{"formula": "TiSnS3Se", "sg": "P3m1", "case": "neutral Ti vacancy (next to 3 S and 3 Se), 36-atom cell, from the pure elements", "xc": "r²SCAN+rVV10", "remark": "doubtful: it includes the strain energy of another functional's geometry", "formation energy E_f [eV]": 5.66}